{"compound": "Hf2Pd", "space_group": "I4/mmm, tetragonal", "method": "r2SCAN", "number of 5d electrons per hafnium atom in filled states": 3.0, "occupied Hf 5d band centre relative to E_F [eV]": -1.87, "number of 4d electrons per palladium atom in filled states": 9.2, "occupied Pd 4d band centre relative to E_F [eV]": -3.92}
{"compound": "Ge3Ir2Mo", "space_group": "Pmc21, orthorhombic", "method": "r2SCAN", "perceptual lightness L*": 72, "CIELAB a* (+ red, − green)": 0.00, "b*": 2, "colour coordinate C* (CIELAB)": 2}
{"compound": "AlBiS3", "space_group": "P21/c, monoclinic", "method": "r²SCAN shifted to the HSE06 gap + spin-orbit coupling", "computed E_onset − E_g [eV]": 0.14, "direct optical absorption onset E_onset at 10 μm⁻¹ [eV]": 2.66, "optical absorption coefficient for vertical transitions at a wavelength of 589 nm [per μm]": 0.00, "limiting efficiency of a 0.5-micrometre-thick solar cell based on the direct absorption spectrum [%]": 11.5}
{"compound": "LaSc2Rh", "space_group": "P4/mmm", "method": "r2SCAN", "average volume of lanthanum atoms by Bader partitioning [Å^3]": 34.8, "average volume of scandium atoms by Bader partitioning [Å^3]": 14.6, "average volume of rhodium atoms by Bader partitioning [Å^3]": 29.7}
{"compound": "La4Sb2Sn", "space_group": "I-42d, tetragonal", "method": "r²SCAN+rVV10", "atomic volume [Å^3/atom]": 32.7}
{"compound": "AlCaMg11", "space_group": "C2/m, monoclinic", "method": "r2SCAN", "C44 [GPa]": 35.1, "C55 [GPa]": 26.5, "C66 [GPa]": 24.6, "C15 [GPa]": -0.3, "C25 [GPa]": -3.1, "C35 [GPa]": 0.6}
{"compound": "Os2OBr8", "space_group": "C2/m", "method": "r²SCAN+rVV10", "density of states effective mass for electrons [m₀]": 4.4, "300 K effective density of conduction-band states N_C [cm^-3]": 2.3e+20, "energy offset of the next same-spin conduction band [eV]": 0.06, "effective hole mass [m₀]": 1.5, "valence band DOS mass [m₀]": 1.6, "effective density of states in the valence band at 300 K [cm^-3]": 5.1e+19}
{"compound": "CaBi2TiO6", "space_group": "R3", "method": "HSE06", "computed electronic band gap [eV]": 4.09}
{"compound": "Mn3P6Pd20", "space_group": "Fm-3m, cubic", "method": "r2SCAN", "logarithmic volume derivative of the magnetic moment": 0.14, "hydrostatic bulk modulus [GPa]": 168}
{"compound": "Ca3Cl8Li2", "space_group": "Cmce, orthorhombic", "method": "r²SCAN+rVV10", "atomic volume [Å^3/atom]": 25.2}
{"compound": "Ba6Br2I3Rh", "space_group": "C2/m, monoclinic", "method": "r²SCAN+rVV10", "D(E_F) [per eV per atom]": 0.25}
{"compound": "GeNRhSr", "space_group": "P4/nmm, tetragonal", "method": "r2SCAN", "atomic volume [Å^3/atom]": 17.8}
{"compound": "Ru6SbSc5", "space_group": "Immm, orthorhombic", "method": "r2SCAN", "avg. Bader charge (Sc) [e]": 1.50, "avg. Bader charge (Ru) [e]": -1.27, "avg. Bader charge (Sb) [e]": 0.08}
{"compound": "AlBiO3", "space_group": "R3m, rhombohedral", "method": "r2SCAN", "density of states effective mass for electrons [m₀]": 0.70, "300 K effective density of conduction-band states N_C [cm^-3]": 1.5e+19, "ΔE to next CB [eV]": 2.99, "effective hole mass [m₀]": 1.6, "valence band DOS mass [m₀]": 1.5, "effective density of states in the valence band at 300 K [cm^-3]": 4.8e+19}
{"compound": "TaMoO5", "space_group": "C2/c", "method": "r²SCAN+U", "number of 5d electrons per tantalum atom in filled states": 2.3, "normalized first moment of the occupied Ta 5d projected density of states about the VBM [eV]": -4.51, "number of 4d electrons per molybdenum atom in filled states": 3.4, "normalized first moment of the occupied Mo 4d projected density of states about the VBM [eV]": -4.23, "number of 2p electrons per oxygen atom in filled states": 4.9, "normalized first moment of the occupied O 2p projected density of states about the VBM [eV]": -3.30}
{"compound": "BiC2SnTi4", "space_group": "P-6m2, hexagonal", "method": "r2SCAN", "avg. Bader charge (Ti) [e]": 1.49, "avg. Bader charge (Sn) [e]": -0.88, "avg. Bader charge (C) [e]": -2.14, "avg. Bader charge (Bi) [e]": -0.78}
{"compound": "Cr3Mn3O16Sn2", "space_group": "Cm, monoclinic", "system": "119Sn nuclear gamma resonance (NGR) spectrum", "method": "r2SCAN", "average Mössbauer isomer shift (IS) referenced to CaSnO3 or SnO2 [mm/s]": 0.20}
{"compound": "Ca4PS2Br", "space_group": "P2/m", "method": "r2SCAN", "computed electronic band gap [eV]": 1.03}
{"compound": "CPONCl2", "space_group": "P21/c", "method": "r²SCAN+rVV10", "energy above the ground-state hull [meV per atom]": 266, "atomisation energy per atom [eV per atom]": 4.26, "density [g/cm3]": 1.99}
{"compound": "PdPt3W2", "space_group": "Pmm2, orthorhombic", "method": "r2SCAN", "average volume of tungsten atoms by Bader partitioning [Å^3]": 13.3, "average volume of palladium atoms by Bader partitioning [Å^3]": 14.5, "average volume of platinum atoms by Bader partitioning [Å^3]": 16.5}
{"compound": "BaO5Sr4", "space_group": "C2/m, monoclinic", "method": "r²SCAN shifted to the HSE06 gap", "direct optical absorption onset E_onset at 1 μm⁻¹ [eV]": 4.47, "computed E_onset − E_g [eV]": 0.06, "direct optical absorption onset E_onset at 10 μm⁻¹ [eV]": 5.03, "optical absorption coefficient for vertical transitions at a wavelength of 589 nm [per μm]": 0.00, "limiting efficiency of a 0.5-micrometre-thick solar cell based on the direct absorption spectrum [%]": 0.0}
{"compound": "TaFeIr2", "space_group": "P4/mmm", "method": "r2SCAN", "imaginary dielectric function ε_2 (interband only) at 3 eV": 32, "imaginary dielectric function ε_2 (interband only) at 5 eV": 12}
{"compound": "Au3BiPd12", "space_group": "P4/mmm, tetragonal", "method": "r2SCAN", "formation energy from the elements [eV per atom]": -0.11}
{"compound": "ScZn2Ga3", "space_group": "Cmmm", "method": "r2SCAN", "volume-normalised absorption cross-section of a small spherical particle in water over 400–700 nm [μm²/μm³]": 8.3, "volume-normalised absorption cross-section of a small spherical particle in water over 700–1350 nm [μm²/μm³]": 3.5}
{"compound": "BaCaCl6In2", "space_group": "R3, rhombohedral", "method": "r²SCAN+rVV10", "formation energy from the elements [eV per atom]": -2.07}
{"compound": "ZnIBr", "space_group": "Ima2", "method": "r²SCAN+rVV10", "Zn–Br nearest-neighbor distance [Å]": 2.44, "Zn–I nearest-neighbor distance [Å]": 2.61}
{"compound": "Ir2FeGa", "space_group": "I4/mmm", "method": "r2SCAN", "density of states at the Fermi level with spin-orbit coupling [per eV per atom]": 0.41}
{"compound": "MgPtRhSn", "space_group": "I-4m2, tetragonal", "method": "r2SCAN", "atomic volume [Å^3/atom]": 16.1}
{"compound": "Pu3Rb4S8Zr", "space_group": "R-3m, rhombohedral", "method": "r²SCAN+rVV10", "EFG V_zz (Zr) [×10²¹ V/m²]": -0.16, "η of the EFG at Zr": 0.00, "absolute value of eQV_zz/h at the zirconium nucleus [MHz]": 0.690, "highest Zr NQR frequency [MHz]": 0.207}
{"compound": "InMgSrY", "space_group": "P4mm, tetragonal", "method": "r2SCAN", "volume-normalised absorption cross-section of a small spherical particle in water over 400–700 nm [μm²/μm³]": 23, "volume-normalised absorption cross-section of a small spherical particle in water over 700–1350 nm [μm²/μm³]": 6.0}
{"compound": "gamma-Na2BeF4", "space_group": "Pnma", "method": "r²SCAN shifted to the HSE06 gap", "direct optical absorption onset E_onset at 1 μm⁻¹ [eV]": 9.42, "computed E_onset − E_g [eV]": 0.28, "direct optical absorption onset E_onset at 10 μm⁻¹ [eV]": 9.90, "optical absorption coefficient for vertical transitions at a wavelength of 589 nm [per μm]": 0.00, "limiting efficiency of a 0.5-micrometre-thick solar cell based on the direct absorption spectrum [%]": 0.0}
{"compound": "Tl2AcReO6", "space_group": "C2/m", "method": "r2SCAN", "avg. Bader charge (Tl) [e]": 0.80, "avg. Bader charge (Ac) [e]": 2.32, "avg. Bader charge (Re) [e]": 3.12, "avg. Bader charge (O) [e]": -1.17}